Calculations on the reaction N-H* + SiMe2Cl2 → N-SiMe2Cl* + HCl (SiMe2Cl2 = dichlorodimethylsilane) on amorphous Si$_{3}$N$_{4}$ with 4.3 NH$_{2}$ and 4.3 NH per 100 Å² of surface (at a gas pressure of 10 Pa, in a 1.16 nm² simulation cell) with transition-state theory on optB88-vdW//r2SCAN+rVV10 (remark: not checked against measurements; its edge-sharing tetrahedra may be unusually reactive; one patch of a glass that a learned potential made; other bonds change too; the adsorbed by-product has given its proton to another atom; the slab has a lower form) yield a Arrhenius activation energy of desorption of the gaseous product (250 °C) of 0.87 eV and a log10 of the rate constant of desorption of the gaseous product in s⁻¹ (250 °C) of 7.6.
With HSE06 (relaxed in HSE06), we obtain for an O vacancy in amorphous Ga-Zn oxide (Ga:Zn = 1:1) (remark: a learned potential made the glass; not checked against measurements) a standard deviation over samples of the long-range migration barrier from the deepest site (charge +2) of 0.23 eV.
Calculations on the aqueous [Co(C$_{3}$H$_{5}$O$_{3}$)(H$_{2}$O)$_{5}$]⁺ ion (octahedral, quartet, ligand bound by 1 carboxyl O, protonated at alcohol O; ligand, in any protonation state: L-lactate) with B3LYP-D4/C-PCM with 12 explicit outer waters yield a mean bond length from Co to the ligand's carboxyl O of 2.027 Å, a mean bond length from Co to water of 2.149 Å, a number of hydrogen bonds donated to the outer waters of 10 and a number of hydrogen bonds accepted from the outer waters of 7.
Calculations on gaseous NbO2F (name: fluorodioxoniobium) with ωB97M-V//ωB97X-D3(BJ) yield a change in the cation's energy on relaxing from the neutral's geometry of -0.38 eV and a change in the anion's energy on relaxing from the neutral's geometry of -0.14 eV.
With r2SCAN meta-GGA, we obtain for cubic strontium titanate (SrTiO$_{3}$) (Pm-3m) (cubic perovskite structure, in tension along [111], other stresses relaxed) (remark: in r2SCAN the structure is unstable, or nearly so, even before it's strained; run without spin, though a magnetic state lies lower at the highest stress) a strain energy (at 1% tensile strain) of 1.1 meV/atom, a strain energy (at 2.5% tensile strain) of 6.8 meV/atom, a strain energy (at 5% tensile strain) of 26.2 meV/atom, a strain energy (at 7.5% tensile strain) of 56.9 meV/atom, a strain energy (at 10% tensile strain) of 97.8 meV/atom and a strain energy (at 12.5% tensile strain) of 147.6 meV/atom.
With r2SCAN meta-GGA, we obtain for Ti substituted at the Ta position in non-crystalline Ta$_{4}$N (site average) (remark: not checked against measurements; a learned potential made the glass; some hops end in hardly any well; sites were chosen for an easy hop of the host's atom) a barrier to hop into a neighbouring Ta vacancy of 0.64 eV and an activation energy of the vacancy hop relative to Ta's own (barrier difference less binding) of -0.26 eV.
Calculations on a surface Mo atom (bonded to O and 10 Mo, and to C of the adsorbate; 0.9 Å below the adsorbate-free surface's top heavy atom) beside intact adsorbed 1,3-dimethylimidazol-2-ylidene on Mo(110), with half a layer of O in threefold hollows (2×1) (coverage 0.89 per nm²) with RPBE ΔSCF on r2SCAN+rVV10 geometries (remark: its lab check passed, but had no case like this) yield a core-level Mo 3d5/2 binding energy (from the Fermi level, calibrated to one measured line) of 228.06 eV and a core-level Mo 3d5/2 binding-energy shift (relative to the substrate's own line) of 0.16 eV.
Calculations on the reaction CH2CN* → CH2* + CN* on Ni/Si-terminated NiSi(111) with rev-vdW-DF2 (remark: not checked against measurements) yield a reaction energy (each species adsorbed separately) of 0.57 eV.
With HSE06 hybrid DFT, we obtain for LiIrIn2 (Fm-3m) (remark: not checked against measurements) a product ρλ of resistivity and mean free path (constant mean free path) of 9.73 ×10⁻¹⁶ Ω m².
With HSE06 on r2SCAN+rVV10 geometries, we obtain for polar orthorhombic Hf$_{0.5}$Zr$_{0.5}$O$_{2}$ (space group 29) with cation-site Pb at 3.12% and compensating O vacancies on 1.56% of the O sublattice (fully relaxed, one Zr$_{16}$Hf$_{15}$PbO$_{63}$ SQS, uniform switching through the tetragonal P4_2/nmc structure) (remark: not checked against measurements) a switching barrier of 58.5 meV per formula unit.
With scalar-relativistic r2SCAN, we obtain for an isolated neutral Li–C atom pair (state: lowest found, ratio: interaction energy / unscreened nuclear repulsion energy) (remark: not checked against measurements) a screening function (0.25 Å apart) of 0.329, a screening function (0.3 Å apart) of 0.267, a screening function (0.35 Å apart) of 0.216, a screening function (0.4 Å apart) of 0.175, a screening function (0.45 Å apart) of 0.143 and a screening function (0.5 Å apart) of 0.118.
Calculations on the initial uptake of HfCl4 with no inhibitor on bare Cu(111) versus bare amorphous HfO2 (precursor gas at 10 Pa) with transition-state theory on optB88-vdW//r2SCAN+rVV10 (no better than guessing on published processes) (remark: r2SCAN+rVV10 missed its lab check on sticking probabilities; first steps on ideal surfaces, not a film's selectivity; one patch of a glass that a learned potential made; the limits are for a further step that takes 1 s or no time; this approach missed its lab check on selectivity; uptake on bare HfO2 may be too high) yield a lower limit of log10 of the uptake rate on Cu(111) over that on bare HfO2 (150 °C) of -8.1, a lower limit of log10 of the uptake rate on Cu(111) over that on bare HfO2 (250 °C) of -9.6, a lower limit of log10 of the uptake rate on Cu(111) over that on bare HfO2 (350 °C) of -10.6, a upper limit of log10 of the uptake rate on Cu(111) over that on bare HfO2 (150 °C) of 0.0, a upper limit of log10 of the uptake rate on Cu(111) over that on bare HfO2 (250 °C) of 0.0 and a upper limit of log10 of the uptake rate on Cu(111) over that on bare HfO2 (350 °C) of 0.0.
Calculations on the [PdCl$_{4}$]²⁻ anion in water (square planar, spin multiplicity 1) with B3LYP-D4/C-PCM with no outer waters yield a zero-point energy of 10.5 kJ/mol, a harmonic wavenumber of the symmetric stretch of the bonds to Pd of 274 cm-1 and a coordination number of Pd of 4.
With LAK on r2SCAN geometries, we obtain for GaN:Zn (P6₃mc) with [Zn] = 6.1×10²⁰ cm⁻³ (1.39% of Ga sites) (neutral dopants in a periodic supercell, undoped r2SCAN lattice parameters, without SOC) (remark: not checked against measurements) a number of free holes per dopant of 1.
With PBE0-D3(BJ)//ωB97X-D3(BJ), we obtain for the gas-phase electron-impact dissociative ionization SOCl + e⁻ → Cl⁺ + SO + 2e⁻ (remark: not checked against measurements) a thermochemical threshold energy at 0 K of 15.41 eV.
Calculations on a surface O atom (bonded to 3 Mg, and to Hf of the adsorbate; 0.1 Å above the adsorbate-free surface's top heavy atom) beside the adsorbed product of the step O-H* + HfCl4 → O-HfCl3* + HCl on hydroxylated MgO(111) surface with 13.1 bridging OH groups per nm² (1.09 nm⁻² coverage) with HSE06 ΔSCF on r2SCAN+rVV10 geometries (remark: its lab check passed, but had no case like this; the product may have lower forms) yield a core-level O 1s binding energy (from the vacuum level of the adsorbate-free surface, calibrated to one measured line) of 532.46 eV and a core-level O 1s binding-energy shift (relative to the substrate's own line) of 0.37 eV.
With BEEF-vdW on rescaled rev-vdW-DF2 geometries, we obtain for hydrogen in-diffusion at Al(111) (H areal density 2.0 nm⁻², from the energetically preferred site in the top 2.15 Å to that 2.15–4.3 Å below the surface) an overall barrier (without zero-point energy) of 0.27 eV.
With scalar-relativistic r2SCAN, we obtain for an isolated neutral Ge–As atom pair (lowest-energy spin-unrestricted solution found) an expectation value of S² (1.2 Å apart) of 0.75, an expectation value of S² (1.3 Å apart) of 0.75, an expectation value of S² (1.4 Å apart) of 0.76, an expectation value of S² (1.5 Å apart) of 0.76, an expectation value of S² (1.6 Å apart) of 0.76 and an expectation value of S² (1.8 Å apart) of 0.76.
Calculations on a Zn atom (bonded to 4 O; 3.11 Å from the defect) at interstitial H (charge -1; as H on metal; nearest metals Zn at 1.8 Å, In at 1.9 Å, Ga at 2.9 Å, Zn at 3.1 Å and In at 3.1 Å) in amorphous In-Ga-Zn oxide (In:Ga:Zn = 3:2:1) with r2SCAN meta-GGA (remark: such values missed their lab check; a learned potential made the glass; usually not the lowest form at this charge) yield a quadrupole coupling C_Q of ⁶⁷Zn of 17.9 MHz and a field-gradient asymmetry η of 0.55.
Calculations on the reaction O-H* + AlMe2(OiPr) → O-AlMe2* + iPrOH (AlMe2(OiPr) = isopropoxodimethylaluminium) at a full inhibitor layer of bis(dimethylamino)dimethylsilane (bound by SiMe2(NMe2)2 + H* → SiC4H12N* + C2H7N; 2.1 per nm²), less one molecule per cell, on a-SiO$_{2}$ slab with 4.1 surface OH per nm² (at a gas pressure of 10 Pa, in a 1.45 nm² simulation cell) with transition-state theory on HSE06-D3(BJ)//r2SCAN+rVV10 (remark: not checked against measurements; one patch of a glass that a learned potential made; the reference layer relaxed to a lower form; the slab has a lower form; with estimated vibrations) yield a log10 of the net rate per site in s⁻¹, ignoring competing reactions (150 °C) of 2.8, a log10 of the net rate per site in s⁻¹, ignoring competing reactions (250 °C) of 4.3 and a log10 of the net rate per site in s⁻¹, ignoring competing reactions (350 °C) of 4.1.
Calculations on an isolated neutral In–Pb atom pair (lowest electronic state found, relative to the separated-atom limit) with scalar-relativistic PBE0 (remark: not checked against measurements) yield an interaction energy (0.9 Å apart) of 543.9 eV, an interaction energy (1 Å apart) of 347.6 eV and an interaction energy (1.1 Å apart) of 224.5 eV.
Calculations on arsenic-substituted Al$_{0.67}$Sc$_{0.33}$N in the wurtzite structure at an anion-site concentration of 2.08% (0 GPa, Al$_{32}$Sc$_{16}$N$_{47}$As quasirandom supercell, single configuration) with HSE06 hybrid DFT (remark: this method missed its lab check) yield a calculated band gap (counting any defect levels) of 3.67 eV.
Calculations on Ru on Zr's site in monoclinic ZrO2 (P21/c) with r2SCAN with HSE06 band edges (remark: less sure for a partly filled d or f shell; the host's gap may be too narrow) yield a transition level above valence band (-1/-2) of 3.93 eV and a transition level below conduction band (-1/-2) of 1.27 eV.
With HISS, we obtain for oxygen interstitial (O_i) in a-In-Ga-Zn-O with In:Ga:Zn = 1:3:2 (at a site where it rests at charge 0 as a peroxide ion, with O bonded to Zn at 1.98 Å, Zn at 2.07 Å, and O bonded to Ga at 1.85 Å, Ga at 2.13 Å, Fermi level at the conduction band minimum, against ½O2) (remark: a learned potential made the glass; not checked against measurements, and a related check on crystals missed; one site in one model; includes a lasting rearrangement of the glass) a formation energy (charge -2) of -2.29 eV.
With DFT-LDA, we obtain for AlN in the wurtzite structure with 12.5% Mg and 12.5% Hf cation substitution and sequential dopant filling of adjacent basal planes (fully relaxed Al$_{36}$Mg$_{6}$Hf$_{6}$N$_{48}$ supercell, single-domain) (remark: not checked against measurements) an elastic constant C11 of 331 GPa, an elastic constant C12 of 126 GPa, an elastic constant C13 of 118 GPa, an elastic constant C33 of 309 GPa and an elastic constant C44 of 77 GPa.
With HSE06 hybrid DFT, we obtain for a Si vacancy near the interface of SiO2 on 4H-SiC(11-20) (4H-SiC region, 3.8 Å from interface no. 2, 4 C in the site's first coordination shell) (remark: one site in one model; the defect moves or rebonds away from this site; this method missed its lab check; includes rebonding) a vertical level above valence band of 4H-SiC (charge 0 to -1) of 2.97 eV, a relaxation energy after the vertical transition (charge 0 to -1) of 0.90 eV, a vertical level above valence band of 4H-SiC (charge -1 to 0) of 1.02 eV, a relaxation energy after the vertical transition (charge -1 to 0) of 1.06 eV and a mass-weighted displacement ΔQ between the charge states (0/-1) of 9.7 amu^½ Å.
With DD-RSH-CAM, we obtain for a barium substitutional on hafnium in orthorhombic hafnium oxide (HfO$_{2}$) (Pca2$_{1}$) (remark: a further charge may be stable) a highest stable charge of 0.00 e and a lowest stable charge of -2 e.
With GGA-PBEsol, we obtain for monoclinic P21/c ZrO$_{2}$ doped with 12.5% Ti on the cation sites (polar-phase (111) in-plane lattice, ε$_{∥}$ = -2%, this phase in its lowest-energy epitaxial orientation, single quasirandom Zr$_{28}$Ti$_{4}$O$_{64}$ supercell) (remark: not checked against measurements; the monoclinic phase is strongly distorted) a mean static permittivity (at fixed strain) of 33.9, a static permittivity normal to the film (at fixed strain, with its long axis at about 55° to the film's normal, its twofold axis at about 55° to the film's normal and the normal within its acute angle) of 35.1, a mean optical permittivity of 5.52, a lowest principal static permittivity (at fixed strain) of 18.3, a middle principal static permittivity (at fixed strain) of 30.0 and a highest principal static permittivity (at fixed strain) of 53.4.
Calculations on the reaction hexyne → C6H9* + H* (by C-H scission; hexyne = 3-hexyne) on bare C54 TiSi$_{2}$(001) surface (at a gas pressure of 10 Pa, in a 1.57 nm² simulation cell) with transition-state theory on r2SCAN+rVV10 (remark: this method missed its lab check on sticking probabilities; the adsorbed molecule has a nearly broken bond; the slab has a lower form) yield a Arrhenius activation energy of the reaction from the adsorbed state (250 °C) of 0.57 eV, a log10 of the prefactor of the reaction from the adsorbed state in s⁻¹ (250 °C) of 13.0 and a log10 of the rate constant of the reaction from the adsorbed state in s⁻¹ (250 °C) of 7.5.
Calculations on one Ta atom on free-standing monolayer 1H-MoS2 with a vacancy of one Mo and all its six S neighbours with HSE06+rVV10 on r2SCAN+rVV10 geometries (remark: the same calculation in r2SCAN+rVV10 missed its lab check; the empty opening is metastable) yield a binding energy (at its deepest site, against the free atom, positive if bound) of 9.42 eV, an energy relative to the free atom (at the transition state for passing through) of -8.86 eV, an energy relative to an adatom on the pristine sheet (at its deepest site) of -6.50 eV and an energy relative to an adatom on the pristine sheet (at the transition state for passing through) of -5.93 eV.
Calculations on the wet-etch step in which aqueous HF$_{2}$⁻ breaks the Ge-Si bond of Ge(OSiH$_{3}$)$_{3}$-SiH$_{3}$ (cluster model for SiGe with native oxide on top) (explicit solvation by 3 further H2O, 1 mol dm⁻³ etchant, associative mechanism as an alternative to the lowest route found) with r2SCAN-D4/SMD//B3LYP-D4 (remark: this method missed its lab check; ωB97M-V's barriers for Ge and SiGe are far above those from measured etch rates) yield a Gibbs energy barrier at 25 °C (largest rise from the reactants or any minimum reached first) of 147.4 kJ/mol.
Calculations on P42/nmc tetragonal Hf$_{0.5}$Zr$_{0.5}$O$_{2}$ containing 9.38% germanium on the metal sites (0 GPa, Zr$_{15}$Hf$_{14}$Ge$_{3}$O$_{64}$ quasirandom supercell, single configuration) with r2SCAN meta-GGA (remark: not checked against measurements) yield a shortest edge of the pseudocubic cell of 5.057 Å, a middle edge of the pseudocubic cell of 5.057 Å and a longest edge of the pseudocubic cell of 5.247 Å.